First-principles data

product complex of the gas-phase reaction Zr(N(CH3)2)4 + C6H5OH → Zr(OC6H5)(N(CH3)2)3 + HN(CH3)2, singlet; second reactant: a molecular model of a phenolic hydroxyl; surface modeled: an oxidised carbon mask, or a resist
functional: ωB97X-D3(BJ)
Zr–N separation for the bond that undergoes scission in the reaction: 2.51 Å
zirconium-nitrogen bond order from Mayer analysis for the bond that the reaction breaks: 0.27
H–O separation for the bond that undergoes scission in the reaction: 2.80 Å
hydrogen-oxygen bond order from Mayer analysis for the bond that the reaction breaks: 0.00
d(Zr–O) for the bond formed by the reaction: 2.02 Å
Zr-O Mayer bond order (bond formed by the reaction): 0.75